Relaxed structures from a DFT study of Ru(C6H6)(chd) adsorbed on Al-terminated RuAl(100) precovered with 1.9 CH3CH(CH2)CH3 per nm²

They can include metastable forms and reference structures, such as a clean host or a free molecule. Learned potentials proposed many of the starting structures, and made any amorphous part.

A slab (Al72C24H41Ru55), relaxed in rev-vdW-DF2 with the first 72 atoms held:
192
Lattice="12.6974 0 0 0 12.6974 0 0 0 32.5" pbc="T T F"
Al 0 0 6
Al 4.233 0 6
Al 8.465 0 6
Al 2.116 2.116 6
Al 6.349 2.116 6
Al 10.581 2.116 6
Al 0 4.233 6
Al 4.233 4.233 6
Al 8.465 4.233 6
Al 2.116 6.349 6
Al 6.349 6.349 6
Al 10.581 6.349 6
Al 0 8.465 6
Al 4.233 8.465 6
Al 8.465 8.465 6
Al 2.116 10.581 6
Al 6.349 10.581 6
Al 10.581 10.581 6
Ru 2.116 0 7.496
Ru 6.349 0 7.496
Ru 10.581 0 7.496
Ru 0 2.116 7.496
Ru 4.233 2.116 7.496
Ru 8.465 2.116 7.496
Ru 2.116 4.233 7.496
Ru 6.349 4.233 7.496
Ru 10.581 4.233 7.496
Ru 0 6.349 7.496
Ru 4.233 6.349 7.496
Ru 8.465 6.349 7.496
Ru 2.116 8.465 7.496
Ru 6.349 8.465 7.496
Ru 10.581 8.465 7.496
Ru 0 10.581 7.496
Ru 4.233 10.581 7.496
Ru 8.465 10.581 7.496
Al 0 0 8.993
Al 4.233 0 8.993
Al 8.465 0 8.993
Al 2.116 2.116 8.993
Al 6.349 2.116 8.993
Al 10.581 2.116 8.993
Al 0 4.233 8.993
Al 4.233 4.233 8.993
Al 8.465 4.233 8.993
Al 2.116 6.349 8.993
Al 6.349 6.349 8.993
Al 10.581 6.349 8.993
Al 0 8.465 8.993
Al 4.233 8.465 8.993
Al 8.465 8.465 8.993
Al 2.116 10.581 8.993
Al 6.349 10.581 8.993
Al 10.581 10.581 8.993
Ru 2.116 0 10.489
Ru 6.349 0 10.489
Ru 10.581 0 10.489
Ru 0 2.116 10.489
Ru 4.233 2.116 10.489
Ru 8.465 2.116 10.489
Ru 2.116 4.233 10.489
Ru 6.349 4.233 10.489
Ru 10.581 4.233 10.489
Ru 0 6.349 10.489
Ru 4.233 6.349 10.489
Ru 8.465 6.349 10.489
Ru 2.116 8.465 10.489
Ru 6.349 8.465 10.489
Ru 10.581 8.465 10.489
Ru 0 10.581 10.489
Ru 4.233 10.581 10.489
Ru 8.465 10.581 10.489
Al -0.001 0.02 11.973
Al 2.116 2.119 11.961
Al 6.351 2.125 11.977
Al 10.58 2.111 11.966
Al 0.001 4.227 11.981
Al 4.232 4.235 11.961
Al 8.467 4.231 11.962
Al 6.346 6.339 11.98
Al 10.58 6.347 11.958
Al 2.12 6.355 11.967
Al 0.002 8.448 11.961
Al 4.233 8.467 11.96
Al 8.458 8.468 11.955
Al 2.122 10.579 11.964
Al 6.346 10.582 11.975
Al 10.571 10.585 11.958
Al 4.238 12.693 11.957
Al 8.469 12.695 11.961
Ru 6.349 0.026 13.534
Ru 4.266 2.114 13.507
Ru 8.435 2.116 13.515
Ru 2.088 4.238 13.519
Ru 10.612 4.228 13.52
Ru 0 6.329 13.542
Ru 8.434 6.349 13.509
Ru 4.262 6.351 13.525
Ru 6.348 8.438 13.532
Ru 2.108 8.492 13.523
Ru 10.581 8.483 13.501
Ru 4.202 10.585 13.54
Ru 8.487 10.578 13.534
Ru 12.689 10.589 13.459
Ru 2.108 12.679 13.492
Ru 10.609 12.677 13.527
Ru 0 2.122 13.552
Ru 6.351 4.231 13.554
Al 2.142 2.1 14.735
Al 4.212 4.231 14.747
Al 10.56 6.362 14.734
Al 6.345 10.579 14.743
Al 4.215 0.007 14.774
Al 8.483 0.004 14.753
Al 10.563 2.102 14.757
Al 8.488 4.233 14.754
Al 2.133 6.367 14.766
Al 4.224 8.466 14.767
Al 8.472 8.46 14.774
Al 12.689 8.48 14.786
Al 10.632 10.577 14.911
Al 0.033 12.683 14.937
Al 2.041 10.607 14.959
Al 6.345 2.13 15.071
Al 0.01 4.223 15.073
Al 6.363 6.329 15.065
H 7.991 8.032 16.838
H 4.863 0.341 16.929
H 1.512 5.951 16.983
C 1.308 10.86 16.966
C 0.316 12.074 16.952
C 6.141 2.101 17.097
C 12.691 4.395 17.101
C 6.436 6.513 17.094
C 11.052 10.465 17.103
C 11.999 9.326 17.247
H 5.518 2.985 17.335
H 2.646 3.711 17.256
H 11.717 4.864 17.343
C 0.698 9.557 17.303
H 7.231 12.271 17.273
H 0.74 0.263 17.45
H 9.116 5.887 17.441
H 5.449 6.918 17.389
H 11.59 8.322 17.395
C 11.66 11.77 17.448
H 6.491 5.502 17.539
H 1.36 8.701 17.468
H 10.027 10.281 17.453
H 7.119 2.292 17.579
H 12.655 3.388 17.563
H 2.209 11.048 17.573
H 10.973 12.614 17.589
C 5.508 0.847 17.712
C 1.129 5.204 17.74
C 7.551 7.393 17.671
C 2.316 4.319 18.117
C 6.561 12.514 18.117
C 8.723 6.574 18.211
H 6.243 9.026 18.274
H 3.179 4.908 18.468
H 6.104 11.573 18.466
H 3.753 1.823 18.561
H 9.552 7.217 18.553
H 12.547 6.714 18.671
C 7.05 8.408 18.699
H 7.186 0.218 18.933
C 4.558 1.142 18.876
H 2.025 3.622 18.921
C 0.676 6.038 18.942
H 7.855 9.081 19.039
Ru 12.311 10.586 19.023
H 8.395 5.959 19.065
H 4.096 0.22 19.267
H 1.498 6.65 19.352
H 6.643 7.886 19.581
H 5.104 1.629 19.701
H 0.311 5.375 19.744
H 10.163 9.238 20.204
C 11.104 9.713 20.511
H 10.182 11.757 20.516
C 11.082 11.15 20.652
H 1.773 11.252 20.724
H 12.483 0.139 20.793
C 0.768 10.819 20.793
C 12.362 11.75 20.813
H 12.071 7.864 21.019
H 1.457 8.836 21.242
C 11.977 8.88 21.433
C 0.674 9.527 21.592
H 11.479 8.768 22.414
H 0.893 9.727 22.657

A slab (Al72C24H41Ru55), relaxed in rev-vdW-DF2 with the first 72 atoms held:
192
Lattice="12.6974 0 0 0 12.6974 0 0 0 32.5" pbc="T T F"
Al 0 0 6
Al 4.233 0 6
Al 8.465 0 6
Al 2.116 2.116 6
Al 6.349 2.116 6
Al 10.581 2.116 6
Al 0 4.233 6
Al 4.233 4.233 6
Al 8.465 4.233 6
Al 2.116 6.349 6
Al 6.349 6.349 6
Al 10.581 6.349 6
Al 0 8.465 6
Al 4.233 8.465 6
Al 8.465 8.465 6
Al 2.116 10.581 6
Al 6.349 10.581 6
Al 10.581 10.581 6
Ru 2.116 0 7.496
Ru 6.349 0 7.496
Ru 10.581 0 7.496
Ru 0 2.116 7.496
Ru 4.233 2.116 7.496
Ru 8.465 2.116 7.496
Ru 2.116 4.233 7.496
Ru 6.349 4.233 7.496
Ru 10.581 4.233 7.496
Ru 0 6.349 7.496
Ru 4.233 6.349 7.496
Ru 8.465 6.349 7.496
Ru 2.116 8.465 7.496
Ru 6.349 8.465 7.496
Ru 10.581 8.465 7.496
Ru 0 10.581 7.496
Ru 4.233 10.581 7.496
Ru 8.465 10.581 7.496
Al 0 0 8.993
Al 4.233 0 8.993
Al 8.465 0 8.993
Al 2.116 2.116 8.993
Al 6.349 2.116 8.993
Al 10.581 2.116 8.993
Al 0 4.233 8.993
Al 4.233 4.233 8.993
Al 8.465 4.233 8.993
Al 2.116 6.349 8.993
Al 6.349 6.349 8.993
Al 10.581 6.349 8.993
Al 0 8.465 8.993
Al 4.233 8.465 8.993
Al 8.465 8.465 8.993
Al 2.116 10.581 8.993
Al 6.349 10.581 8.993
Al 10.581 10.581 8.993
Ru 2.116 0 10.489
Ru 6.349 0 10.489
Ru 10.581 0 10.489
Ru 0 2.116 10.489
Ru 4.233 2.116 10.489
Ru 8.465 2.116 10.489
Ru 2.116 4.233 10.489
Ru 6.349 4.233 10.489
Ru 10.581 4.233 10.489
Ru 0 6.349 10.489
Ru 4.233 6.349 10.489
Ru 8.465 6.349 10.489
Ru 2.116 8.465 10.489
Ru 6.349 8.465 10.489
Ru 10.581 8.465 10.489
Ru 0 10.581 10.489
Ru 4.233 10.581 10.489
Ru 8.465 10.581 10.489
Al 4.237 0.002 11.958
Al 8.462 0.002 11.956
Al 2.127 2.118 11.961
Al 6.349 2.115 11.974
Al 10.577 2.116 11.961
Al 4.228 4.226 11.962
Al 8.459 4.231 11.954
Al 0.004 4.251 11.972
Al 2.115 6.344 11.964
Al 6.348 6.359 11.977
Al 10.58 6.352 11.961
Al -0.001 8.46 11.982
Al 4.233 8.467 11.962
Al 8.466 8.466 11.963
Al 2.121 10.582 11.963
Al 6.347 10.571 11.98
Al 10.579 10.586 11.962
Al 0 12.68 11.96
Ru 2.112 0.014 13.507
Ru 10.589 0.031 13.515
Ru 0.007 2.124 13.462
Ru 4.209 2.116 13.54
Ru 8.494 2.117 13.535
Ru 2.091 4.208 13.53
Ru 10.592 4.217 13.487
Ru 6.346 4.257 13.529
Ru 4.26 6.343 13.505
Ru 8.43 6.354 13.514
Ru 12.695 6.353 13.549
Ru 2.086 8.466 13.52
Ru 10.607 8.466 13.519
Ru 0.004 10.562 13.542
Ru 4.265 10.582 13.524
Ru 8.433 10.58 13.514
Ru 6.35 12.669 13.535
Ru 6.354 8.464 13.558
Al 6.352 2.116 14.742
Al 8.483 4.242 14.747
Al 2.136 6.333 14.745
Al 10.557 6.332 14.743
Al 4.212 8.457 14.74
Al 10.565 10.6 14.734
Al 0.001 0.014 14.791
Al 8.475 -0.001 14.758
Al 4.215 4.237 14.775
Al 8.488 8.468 14.775
Al 2.138 10.593 14.764
Al 4.224 12.692 14.767
Al 2.062 2.109 14.92
Al 12.666 4.218 14.932
Al 10.652 2.146 14.956
Al 6.339 6.356 15.065
Al 0 8.452 15.068
Al 6.358 10.56 15.085
H 4.791 4.571 16.893
C 11.375 2.404 16.961
C 12.366 3.618 16.96
H 1.49 10.152 17.012
C 1.635 2.021 17.113
C 6.12 6.292 17.089
C 12.646 8.619 17.093
C 6.311 10.484 17.115
H 8.875 11.548 17.102
H 8.041 9.176 17.24
C 0.688 0.885 17.276
C 11.988 1.104 17.307
H 7.142 3.739 17.251
H 5.519 7.189 17.334
H 2.596 7.908 17.275
H 11.676 9.11 17.309
H 5.454 9.82 17.349
C 1.028 3.329 17.442
H 11.94 4.513 17.438
H 1.096 12.583 17.446
H 11.327 0.247 17.474
H 2.655 1.842 17.479
H 6.029 11.478 17.519
H 10.471 2.593 17.562
H 1.711 4.178 17.572
H 7.1 6.45 17.579
H 12.577 7.614 17.555
C 5.448 5.051 17.685
C 1.084 9.406 17.758
C 7.553 9.974 17.861
C 6.464 3.984 18.088
C 2.252 8.499 18.142
C 8.59 11.082 18.063
H 5.974 3.05 18.411
H 3.716 6.071 18.533
H 3.113 9.071 18.526
H 9.512 10.701 18.534
H 12.51 10.924 18.687
H 8.179 11.878 18.707
C 4.498 5.362 18.844
H 7.086 4.351 18.921
H 1.936 7.789 18.925
Ru 0.328 2.188 19.029
C 0.624 10.231 18.963
H 6.509 8.497 19.085
H 4.007 4.449 19.22
C 7.215 9.33 19.211
H 1.449 10.823 19.393
H 5.053 5.822 19.679
H 8.117 8.942 19.714
H 0.235 9.563 19.75
H 6.747 10.074 19.877
H 2.332 0.724 20.331
C 1.418 1.274 20.591
H 10.86 3.037 20.615
H 2.479 3.248 20.566
C 11.831 2.544 20.745
C 1.536 2.709 20.684
H 0.25 4.493 20.727
C 0.295 3.402 20.777
H 0.316 12.211 21.148
H 10.992 0.629 21.229
C 0.46 0.541 21.515
C 11.804 1.281 21.591
H 0.917 0.448 22.518
H 11.552 1.534 22.638

A slab (Al72C24H41Ru55), relaxed in rev-vdW-DF2 with the first 72 atoms held:
192
Lattice="12.6974 0 0 0 12.6974 0 0 0 32.5" pbc="T T F"
Al 0 0 6
Al 4.233 0 6
Al 8.465 0 6
Al 2.116 2.116 6
Al 6.349 2.116 6
Al 10.581 2.116 6
Al 0 4.233 6
Al 4.233 4.233 6
Al 8.465 4.233 6
Al 2.116 6.349 6
Al 6.349 6.349 6
Al 10.581 6.349 6
Al 0 8.465 6
Al 4.233 8.465 6
Al 8.465 8.465 6
Al 2.116 10.581 6
Al 6.349 10.581 6
Al 10.581 10.581 6
Ru 2.116 0 7.496
Ru 6.349 0 7.496
Ru 10.581 0 7.496
Ru 0 2.116 7.496
Ru 4.233 2.116 7.496
Ru 8.465 2.116 7.496
Ru 2.116 4.233 7.496
Ru 6.349 4.233 7.496
Ru 10.581 4.233 7.496
Ru 0 6.349 7.496
Ru 4.233 6.349 7.496
Ru 8.465 6.349 7.496
Ru 2.116 8.465 7.496
Ru 6.349 8.465 7.496
Ru 10.581 8.465 7.496
Ru 0 10.581 7.496
Ru 4.233 10.581 7.496
Ru 8.465 10.581 7.496
Al 0 0 8.993
Al 4.233 0 8.993
Al 8.465 0 8.993
Al 2.116 2.116 8.993
Al 6.349 2.116 8.993
Al 10.581 2.116 8.993
Al 0 4.233 8.993
Al 4.233 4.233 8.993
Al 8.465 4.233 8.993
Al 2.116 6.349 8.993
Al 6.349 6.349 8.993
Al 10.581 6.349 8.993
Al 0 8.465 8.993
Al 4.233 8.465 8.993
Al 8.465 8.465 8.993
Al 2.116 10.581 8.993
Al 6.349 10.581 8.993
Al 10.581 10.581 8.993
Ru 2.116 0 10.489
Ru 6.349 0 10.489
Ru 10.581 0 10.489
Ru 0 2.116 10.489
Ru 4.233 2.116 10.489
Ru 8.465 2.116 10.489
Ru 2.116 4.233 10.489
Ru 6.349 4.233 10.489
Ru 10.581 4.233 10.489
Ru 0 6.349 10.489
Ru 4.233 6.349 10.489
Ru 8.465 6.349 10.489
Ru 2.116 8.465 10.489
Ru 6.349 8.465 10.489
Ru 10.581 8.465 10.489
Ru 0 10.581 10.489
Ru 4.233 10.581 10.489
Ru 8.465 10.581 10.489
Al -0.001 0.02 11.974
Al 2.116 2.119 11.961
Al 6.351 2.125 11.977
Al 10.581 2.111 11.966
Al 0 4.227 11.982
Al 4.232 4.234 11.961
Al 8.467 4.231 11.961
Al 6.346 6.339 11.979
Al 10.58 6.347 11.958
Al 2.12 6.355 11.967
Al 0.003 8.448 11.961
Al 4.233 8.467 11.96
Al 8.458 8.468 11.955
Al 2.122 10.579 11.964
Al 6.346 10.582 11.975
Al 10.571 10.585 11.958
Al 4.238 12.692 11.957
Al 8.469 12.694 11.961
Ru 6.349 0.026 13.534
Ru 4.266 2.114 13.507
Ru 8.435 2.116 13.513
Ru 2.088 4.238 13.518
Ru 10.612 4.228 13.52
Ru 0.001 6.329 13.542
Ru 8.434 6.349 13.509
Ru 4.261 6.351 13.523
Ru 6.347 8.438 13.532
Ru 2.108 8.492 13.524
Ru 10.581 8.482 13.5
Ru 4.201 10.584 13.54
Ru 8.486 10.577 13.534
Ru 12.69 10.589 13.459
Ru 2.108 12.679 13.494
Ru 10.609 12.677 13.527
Ru 0 2.121 13.553
Ru 6.351 4.231 13.552
Al 2.142 2.1 14.736
Al 4.212 4.231 14.746
Al 10.56 6.362 14.734
Al 6.345 10.579 14.743
Al 4.216 0.007 14.774
Al 8.484 0.004 14.752
Al 10.562 2.102 14.757
Al 8.488 4.233 14.753
Al 2.133 6.366 14.767
Al 4.225 8.466 14.767
Al 8.472 8.459 14.774
Al 12.689 8.48 14.787
Al 10.632 10.575 14.909
Al 0.032 12.682 14.94
Al 2.04 10.607 14.961
Al 6.348 2.133 15.07
Al 0.01 4.224 15.073
Al 6.36 6.327 15.064
H 8.004 8.006 16.824
H 4.943 0.319 16.988
H 1.581 5.897 16.979
C 1.306 10.86 16.968
C 0.31 12.071 16.954
C 6.154 2.126 17.096
C 12.692 4.41 17.099
C 6.429 6.51 17.094
C 11.05 10.455 17.1
C 12.001 9.318 17.243
H 5.483 2.98 17.317
H 2.616 3.611 17.251
H 11.741 4.93 17.331
C 0.699 9.555 17.305
H 7.35 12.342 17.256
H 5.445 6.92 17.391
H 11.596 8.313 17.387
H 10.024 10.267 17.446
C 11.654 11.761 17.448
H 0.73 0.26 17.456
H 6.48 5.498 17.539
H 9.084 5.841 17.466
H 1.364 8.702 17.471
H 7.121 2.383 17.571
H 12.603 3.41 17.569
H 2.205 11.051 17.576
H 10.963 12.603 17.588
C 5.592 0.854 17.743
C 1.165 5.168 17.738
C 7.552 7.383 17.664
C 2.312 4.231 18.112
C 6.702 12.572 18.122
C 8.712 6.558 18.219
H 6.266 9.044 18.236
H 3.2 4.781 18.465
H 9.557 7.195 18.532
H 6.3 11.618 18.501
H 3.837 1.774 18.654
H 12.656 6.737 18.668
C 7.061 8.42 18.675
H 7.342 0.314 18.906
C 4.679 1.127 18.942
H 1.992 3.546 18.916
C 0.752 6.023 18.94
H 7.875 9.086 19.009
Ru 12.296 10.572 19.024
H 8.381 5.975 19.094
H 1.602 6.596 19.348
H 4.267 0.193 19.36
H 6.641 7.918 19.562
H 5.24 1.642 19.74
H 0.357 5.379 19.743
H 10.129 9.233 20.178
C 11.07 9.699 20.497
H 10.162 11.75 20.505
C 11.056 11.136 20.647
H 1.748 11.215 20.749
H 12.467 0.114 20.811
C 0.739 10.789 20.807
C 12.338 11.726 20.823
H 12.018 7.841 21.007
H 1.41 8.798 21.247
C 11.929 8.857 21.423
C 0.63 9.492 21.596
H 11.421 8.746 22.4
H 0.843 9.684 22.664

A slab (Al72C24H41Ru55), relaxed in rev-vdW-DF2 with the first 72 atoms held:
192
Lattice="12.6974 0 0 0 12.6974 0 0 0 32.5" pbc="T T F"
Al 0 0 6
Al 4.233 0 6
Al 8.465 0 6
Al 2.116 2.116 6
Al 6.349 2.116 6
Al 10.581 2.116 6
Al 0 4.233 6
Al 4.233 4.233 6
Al 8.465 4.233 6
Al 2.116 6.349 6
Al 6.349 6.349 6
Al 10.581 6.349 6
Al 0 8.465 6
Al 4.233 8.465 6
Al 8.465 8.465 6
Al 2.116 10.581 6
Al 6.349 10.581 6
Al 10.581 10.581 6
Ru 2.116 0 7.496
Ru 6.349 0 7.496
Ru 10.581 0 7.496
Ru 0 2.116 7.496
Ru 4.233 2.116 7.496
Ru 8.465 2.116 7.496
Ru 2.116 4.233 7.496
Ru 6.349 4.233 7.496
Ru 10.581 4.233 7.496
Ru 0 6.349 7.496
Ru 4.233 6.349 7.496
Ru 8.465 6.349 7.496
Ru 2.116 8.465 7.496
Ru 6.349 8.465 7.496
Ru 10.581 8.465 7.496
Ru 0 10.581 7.496
Ru 4.233 10.581 7.496
Ru 8.465 10.581 7.496
Al 0 0 8.993
Al 4.233 0 8.993
Al 8.465 0 8.993
Al 2.116 2.116 8.993
Al 6.349 2.116 8.993
Al 10.581 2.116 8.993
Al 0 4.233 8.993
Al 4.233 4.233 8.993
Al 8.465 4.233 8.993
Al 2.116 6.349 8.993
Al 6.349 6.349 8.993
Al 10.581 6.349 8.993
Al 0 8.465 8.993
Al 4.233 8.465 8.993
Al 8.465 8.465 8.993
Al 2.116 10.581 8.993
Al 6.349 10.581 8.993
Al 10.581 10.581 8.993
Ru 2.116 0 10.489
Ru 6.349 0 10.489
Ru 10.581 0 10.489
Ru 0 2.116 10.489
Ru 4.233 2.116 10.489
Ru 8.465 2.116 10.489
Ru 2.116 4.233 10.489
Ru 6.349 4.233 10.489
Ru 10.581 4.233 10.489
Ru 0 6.349 10.489
Ru 4.233 6.349 10.489
Ru 8.465 6.349 10.489
Ru 2.116 8.465 10.489
Ru 6.349 8.465 10.489
Ru 10.581 8.465 10.489
Ru 0 10.581 10.489
Ru 4.233 10.581 10.489
Ru 8.465 10.581 10.489
Al -0.001 0.02 11.973
Al 2.117 2.119 11.962
Al 6.349 2.125 11.977
Al 10.581 2.11 11.965
Al 0.001 4.228 11.982
Al 4.231 4.234 11.962
Al 8.465 4.23 11.96
Al 6.346 6.339 11.978
Al 10.581 6.349 11.958
Al 2.119 6.353 11.965
Al 0.002 8.448 11.961
Al 4.234 8.467 11.959
Al 8.459 8.468 11.956
Al 2.122 10.581 11.964
Al 6.347 10.581 11.975
Al 10.571 10.583 11.959
Al 4.238 12.693 11.958
Al 8.469 12.694 11.961
Ru 6.349 0.024 13.533
Ru 0.004 2.122 13.549
Ru 4.262 2.115 13.507
Ru 8.434 2.116 13.514
Ru 2.085 4.234 13.522
Ru 10.608 4.231 13.514
Ru 4.264 6.35 13.521
Ru 8.434 6.348 13.507
Ru 12.696 6.331 13.544
Ru 6.348 8.438 13.533
Ru 2.108 8.494 13.521
Ru 10.583 8.48 13.504
Ru 4.203 10.583 13.539
Ru 8.488 10.576 13.536
Ru 12.691 10.589 13.46
Ru 2.108 12.684 13.494
Ru 10.609 12.673 13.528
Ru 6.35 4.23 13.553
Al 10.564 2.1 14.744
Al 4.211 4.229 14.749
Al 2.134 6.366 14.745
Al 10.556 6.359 14.741
Al 6.346 10.579 14.744
Al 4.214 0.007 14.773
Al 8.483 0.002 14.754
Al 2.141 2.102 14.756
Al 8.488 4.234 14.754
Al 4.225 8.465 14.767
Al 8.473 8.457 14.775
Al 12.691 8.483 14.79
Al 10.634 10.571 14.915
Al 0.034 12.685 14.938
Al 2.045 10.613 14.957
Al 6.342 2.127 15.064
Al 12.694 4.227 15.072
Al 6.362 6.328 15.064
H 8.039 7.986 16.806
H 4.774 0.383 16.853
C 1.321 10.865 16.965
C 0.319 12.07 16.956
C 6.135 2.075 17.092
C 12.559 4.098 17.093
C 6.446 6.51 17.094
C 11.068 10.446 17.106
H 1.612 2.825 17.241
H 11.697 3.42 17.262
H 2.385 5.213 17.257
C 12.027 9.316 17.258
C 0.724 9.559 17.31
H 5.598 3.008 17.35
H 5.465 6.918 17.401
H 11.632 8.309 17.42
C 11.663 11.758 17.444
H 7.054 12.183 17.371
H 0.737 0.263 17.451
H 12.245 5.074 17.518
H 6.501 5.497 17.536
H 9.097 5.826 17.491
H 1.394 8.71 17.475
H 10.046 10.253 17.461
H 7.13 2.163 17.568
H 2.224 11.064 17.566
H 10.968 12.598 17.576
C 5.391 0.87 17.674
C 7.574 7.382 17.655
C 1.072 3.577 17.877
C 2.064 4.701 18.183
C 8.726 6.558 18.229
H 6.303 9.068 18.184
C 6.344 12.479 18.164
H 3.643 1.97 18.356
H 9.573 7.195 18.535
H 5.803 11.576 18.489
C 7.088 8.444 18.642
C 4.367 1.24 18.749
H 2.971 4.333 18.689
H 1.591 5.457 18.833
H 12.693 2.007 18.947
H 6.936 0.153 19.017
H 7.907 9.109 18.967
Ru 12.332 10.599 19.028
H 3.806 0.357 19.101
H 8.386 5.993 19.112
C 0.671 2.85 19.167
H 6.657 7.965 19.536
H 4.869 1.698 19.617
H 1.546 2.455 19.709
H 0.136 3.541 19.839
H 10.242 9.178 20.231
C 11.166 9.69 20.529
H 10.168 11.697 20.525
C 11.091 11.127 20.66
H 1.776 11.353 20.71
H 12.429 0.17 20.78
C 0.788 10.886 20.791
C 12.349 11.778 20.806
H 12.224 7.888 21.013
H 1.563 8.947 21.295
C 12.079 8.892 21.443
C 0.741 9.607 21.615
H 11.586 8.738 22.421
H 0.929 9.84 22.679

A slab (Al72C24H41Ru55), relaxed in rev-vdW-DF2 with the first 72 atoms held:
192
Lattice="12.6974 0 0 0 12.6974 0 0 0 32.5" pbc="T T F"
Al 0 0 6
Al 4.233 0 6
Al 8.465 0 6
Al 2.116 2.116 6
Al 6.349 2.116 6
Al 10.581 2.116 6
Al 0 4.233 6
Al 4.233 4.233 6
Al 8.465 4.233 6
Al 2.116 6.349 6
Al 6.349 6.349 6
Al 10.581 6.349 6
Al 0 8.465 6
Al 4.233 8.465 6
Al 8.465 8.465 6
Al 2.116 10.581 6
Al 6.349 10.581 6
Al 10.581 10.581 6
Ru 2.116 0 7.496
Ru 6.349 0 7.496
Ru 10.581 0 7.496
Ru 0 2.116 7.496
Ru 4.233 2.116 7.496
Ru 8.465 2.116 7.496
Ru 2.116 4.233 7.496
Ru 6.349 4.233 7.496
Ru 10.581 4.233 7.496
Ru 0 6.349 7.496
Ru 4.233 6.349 7.496
Ru 8.465 6.349 7.496
Ru 2.116 8.465 7.496
Ru 6.349 8.465 7.496
Ru 10.581 8.465 7.496
Ru 0 10.581 7.496
Ru 4.233 10.581 7.496
Ru 8.465 10.581 7.496
Al 0 0 8.993
Al 4.233 0 8.993
Al 8.465 0 8.993
Al 2.116 2.116 8.993
Al 6.349 2.116 8.993
Al 10.581 2.116 8.993
Al 0 4.233 8.993
Al 4.233 4.233 8.993
Al 8.465 4.233 8.993
Al 2.116 6.349 8.993
Al 6.349 6.349 8.993
Al 10.581 6.349 8.993
Al 0 8.465 8.993
Al 4.233 8.465 8.993
Al 8.465 8.465 8.993
Al 2.116 10.581 8.993
Al 6.349 10.581 8.993
Al 10.581 10.581 8.993
Ru 2.116 0 10.489
Ru 6.349 0 10.489
Ru 10.581 0 10.489
Ru 0 2.116 10.489
Ru 4.233 2.116 10.489
Ru 8.465 2.116 10.489
Ru 2.116 4.233 10.489
Ru 6.349 4.233 10.489
Ru 10.581 4.233 10.489
Ru 0 6.349 10.489
Ru 4.233 6.349 10.489
Ru 8.465 6.349 10.489
Ru 2.116 8.465 10.489
Ru 6.349 8.465 10.489
Ru 10.581 8.465 10.489
Ru 0 10.581 10.489
Ru 4.233 10.581 10.489
Ru 8.465 10.581 10.489
Al -0.001 0.005 11.957
Al 4.236 0.003 11.952
Al 8.461 0.004 11.954
Al 2.121 2.118 11.958
Al 6.35 2.126 11.985
Al 10.575 2.114 11.96
Al 0.001 4.234 11.97
Al 4.232 4.235 11.966
Al 8.462 4.229 11.963
Al 2.122 6.349 11.964
Al 6.346 6.34 11.982
Al 10.583 6.349 11.957
Al 0.003 8.456 11.961
Al 4.234 8.46 11.954
Al 8.462 8.465 11.952
Al 2.111 10.579 11.951
Al 6.349 10.582 11.961
Al 10.586 10.583 11.951
Ru 6.346 0.022 13.537
Ru 10.581 0.001 13.518
Ru 4.263 2.115 13.523
Ru 8.435 2.115 13.531
Ru 12.695 2.14 13.533
Ru 2.084 4.234 13.518
Ru 10.609 4.229 13.507
Ru 8.439 6.35 13.51
Ru 4.264 6.351 13.536
Ru 6.35 8.444 13.532
Ru 2.116 8.465 13.524
Ru 10.584 8.468 13.514
Ru 0.001 10.579 13.544
Ru 4.229 10.581 13.51
Ru 8.468 10.582 13.513
Ru 2.115 12.695 13.515
Ru 6.349 4.237 13.555
Ru 0.004 6.318 13.553
Al 10.555 6.339 14.746
Al 4.233 0.004 14.766
Al 8.46 0.002 14.765
Al 12.694 0.025 14.759
Al 2.14 2.125 14.75
Al 10.559 2.124 14.774
Al 4.21 4.232 14.755
Al 8.489 4.235 14.756
Al 2.139 6.338 14.774
Al 12.695 8.437 14.774
Al 4.242 8.465 14.767
Al 8.468 8.464 14.767
Al 2.121 10.582 14.776
Al 6.351 10.58 14.754
Al 10.575 10.583 14.774
Al 6.351 2.13 15.077
Al 12.687 4.212 15.073
Al 6.372 6.344 15.069
H 8.141 8.013 16.681
H 10.965 2.604 16.97
H 8.321 0.408 17.137
H 0.57 1.537 17.14
C 6.187 2.202 17.097
C 12.482 4.173 17.088
C 6.548 6.559 17.099
H 5.613 3.133 17.28
H 11.957 5.115 17.347
H 5.518 1.381 17.433
H 8.201 2.877 17.521
H 6.724 5.557 17.534
H 5.566 6.886 17.486
H 0.779 4.258 17.562
C 7.631 7.527 17.582
C 11.734 2.988 17.71
H 4.315 4.869 17.651
H 9.201 6.025 17.665
H 6.293 9.23 17.795
H 3.157 7.078 17.903
C 12.663 1.814 18.021
C 7.433 2.221 17.993
C 8.04 0.825 18.126
H 12.101 0.923 18.345
C 8.784 6.827 18.299
C 3.492 4.97 18.363
C 7.088 8.721 18.367
C 2.832 6.222 18.501
H 9.599 7.527 18.549
H 7.312 0.125 18.57
H 7.88 9.457 18.583
H 8.951 0.819 18.745
H 10.182 4.142 18.728
H 0.667 2.09 18.823
C 10.937 3.376 18.959
H 3.646 2.923 19.1
C 3.119 3.876 19.185
H 8.433 6.359 19.233
H 6.716 3.815 19.302
H 6.653 8.393 19.323
H 10.422 2.508 19.403
C 7.129 2.796 19.382
C 1.772 6.378 19.446
H 1.283 7.347 19.56
H 11.618 3.794 19.718
H 6.375 2.174 19.894
H 8.026 2.837 20.021
C 2.107 4.054 20.167
C 1.408 5.298 20.279
H 6.353 6.343 20.322
Ru 3.598 5.636 20.502
H 4.684 8.254 20.482
H 1.866 3.239 20.851
H 0.633 5.426 21.034
C 5.536 6.35 21.046
C 4.6 7.429 21.2
H 5.783 4.264 21.73
C 5.218 5.194 21.825
H 3.249 8.497 22.483
C 4.024 5.333 22.611
C 4.126 7.839 22.584
H 3.636 4.412 23.063
H 4.907 8.442 23.085
C 3.775 6.595 23.417
H 2.719 6.62 23.726
H 4.367 6.565 24.352
